First-principles data

At the r2SCAN + Landauer transport level, P at the Σ3(111)[1-10] symmetric tilt CTB of fcc Ir (substitutional at Ir site, 5.21 solute atoms/nm²) (remark: this method missed its lab check on pure metals' clean boundaries; may not be converged) shows a specific resistance added to the clean boundary's of 0.478 fΩ m², a specific resistance of 0.576 fΩ m², a mean electron reflection probability of 52.2 % and a Landauer conductance per area of 0.9060 ×10¹⁵ S/m². At the transition-state theory on optB88-vdW//r2SCAN+rVV10 level, HfI4 adsorbed on a full inhibitor layer of (dimethylamino)trimethylsilane (bound by SiMe3(NMe2) + H* → SiC3H9* + C2H7N; 2.8 per nm²), less one molecule per cell, on non-crystalline SiO2 with 4.1 surface OH groups per square nanometer (surface cell area 1.45 nm²) (remark: not checked against measurements; one patch of a glass that a learned potential made; the slab has a lower form; with estimated vibrations) shows a Arrhenius activation energy of molecular desorption (250 °C) of 0.84 eV, a log10 of the rate constant of molecular desorption in s⁻¹ (150 °C) of 8.1, a log10 of the rate constant of molecular desorption in s⁻¹ (250 °C) of 10.0 and a log10 of the rate constant of molecular desorption in s⁻¹ (350 °C) of 11.3. At the r2SCAN+rVV10 level, a polar Pca2_1 ZrO2(001) slab between the (111) faces of two iridium electrodes shorted together (8 cation planes thick, fcc Ir strained to fit the film, abrupt single-domain model, polarization counted from cubic fluorite, planes counted from the interface that the polarization points away from) (remark: not checked against measurements; the electrode is strained by up to 6.2%) shows a density of states at the Fermi level in cation plane 1 of 0.045 per eV per cation, a density of states at the Fermi level in cation plane 2 of 0.0021 per eV per cation, a density of states at the Fermi level in cation plane 3 of 0.00016 per eV per cation, a density of states at the Fermi level in cation plane 4 of 1.1e-05 per eV per cation, a density of states at the Fermi level in cation plane 5 of 2.6e-05 per eV per cation and a density of states at the Fermi level in cation plane 6 of 0.00035 per eV per cation. According to PBEsol on HSE06 geometries, substitutional In neighboring substitutional In in elemental silicon (charge state -1, total spin 1/2, approximate point group D3d (-3m)) has a net spin on all the In atoms of 0.40 electrons and a net spin on all the Si atoms of 0.60 electrons. At the r2SCAN on HSE06 geometries level, a P substitutional on O in zinc monoxide (charge 0, spin 1/2, about C1 symmetry, nucleus: Zn with 3 O at 1.95 to 1.98 Å and 1 P at 2.29 Å, 2.29 Å from the atom with the most spin) (remark: the isotropic part lacks core polarization) shows an isotropic ⁶⁷Zn hyperfine coupling a of 0.95 MHz and an axial ⁶⁷Zn hyperfine coupling b (A∥ = a + 2b) of 5.44 MHz. At the rev-vdW-DF2 level, an ordered monolayer of the alkyne C20H38 (R-C≡CH → RCC* + ½ H2, R = octadecyl) on (111) face of bare copper (5.21 molecules per square nanometre, with 2 in the computational cell) (remark: this kind of calculation missed its lab check; such tilts were far too large) shows a mean tilt of the tails from the surface normal of 30 degrees. At the PBE0-D3(BJ) level, the gas-phase reaction Cu(hfac)(NH3) → Cu(hfac) + NH3 (hfac: hexafluoroacetylacetonato) (remark: this method missed its lab check) shows a bond dissociation enthalpy at 298 K of 136.8 kJ/mol and a reaction entropy at 298 K and 1 bar of 129 J/(mol K). According to one-shot HSE06 on r2SCAN+rVV10 orbitals and geometries, a free-standing (11-20) film of 6 cation layers cut from α (corundum, R-3c) Al2O3 (indexed on a 4.8 × 4.8 × 13.0 Å cell, with 1 NH3 taken up on each face per 36 Å² cell) (remark: this method missed its lab check; sensitive to the arrangement of H; the k-mesh can miss a band edge) has an ionisation energy (from the bulk band edge, mean of both faces) of 7.51 eV. According to r2SCAN ΔSCF on r2SCAN+rVV10 geometries, an S atom (bonded to H and C, and to 2 Mo of the surface) of intact adsorbed BuSH on clean (110) surface of molybdenum (coverage 0.89 × 10¹⁴ cm⁻²) (remark: its lab check passed, but had no case like this; at best metastable, as a reacted form is lower) has a core-level S 2p3/2 binding energy (from the Fermi level, calibrated to one measured line) of 164.00 eV. According to rev-vdW-DF2, OH adsorbed on Al/Ni-terminated NiAl(110) precovered with 10.7 O per nm² (0.94 nm² cell) (remark: the surface itself rearranges; an adsorbed state may be short-lived) has a shortest bond from adsorbate O to surface Al of 1.91 Å and a O-H bond length within the adsorbate of 0.97 Å. According to RPBE at r2SCAN's lattice, a Ti substitutional on Si neighboring a C substitutional on Si in beta-trisilicon tetranitride in P63/m (defect charge -2, C1 point symmetry) (remark: the ground state's spin is unsure; the defect has a further local mode, which wasn't calculated; further local modes may be missing) has a bond length C-N (the shortest at the defect) of 1.416 Å. At the ωB97M-V//PBE0-D3(BJ) level, the gas-phase reaction BMe2(SiCl3) → BMe2 + SiCl3 (remark: not checked against measurements) shows a bond dissociation enthalpy at 298 K of 380.0 kJ/mol, a Gibbs energy of reaction at 298 K and 1 bar of 330 kJ/mol, a Gibbs energy of reaction at 500 K and 1 bar of 294 kJ/mol and a Gibbs energy of reaction at 700 K and 1 bar of 258 kJ/mol. At the r²SCAN level, a Ga atom (bonded to 5 O; to 4 O without the defect; 2.44 Å from the defect) at interstitial H (charge -1; as a hydroxyl; nearest metals Ga at 2.4 Å, Zn at 2.6 Å, In at 2.8 Å, Zn at 3.3 Å and Zn at 3.4 Å) in amorphous InGaZnO4 of low density (4.75 g/cm³) (remark: such values missed their lab check; a learned potential made the glass; metals trap two of the electrons, and in HSE06 such forms are almost never as stable as charge +1; includes a lasting rearrangement of the glass) shows a quadrupole coupling C_Q of ⁷¹Ga of -30.8 MHz and a field-gradient asymmetry η of 0.67. According to CCSD(T)//PBE0-D3(BJ), the gas-phase reaction TaCl5 + NH3 → TaCl4(NH2) + HCl (remark: not checked against measurements) has a reaction enthalpy at 298 K of 11.2 kJ/mol. At the r2SCAN ΔSCF on r2SCAN+rVV10 geometries level, a C atom (bonded to H and 2 O, and to O of the surface) of intact adsorbed HCOOH on hydroxylated monoclinic ZrO2(-111), with 4.5 bridging OH per nm² (coverage 0.75 per nm²) (remark: its lab check passed, but had no case like this; at best metastable, as a reacted form is lower; a bond of the surface opens) shows a core-level C 1s binding energy (from the vacuum level of the adsorbate-free surface, calibrated to one measured line) of 293.68 eV. According to PBE0-D3(BJ)/SMD//B3LYP-D4 with 12 explicit outer waters, the aqueous ligand substitution [BF(OH)3]⁻ + HF → [BF2(OH)2]⁻ + H2O (remark: not checked against measurements, and ωB97M-V/SMD's mean absolute error on binding constants is 1.8 log units) has a log10 of the equilibrium constant at 25 °C of 4.6.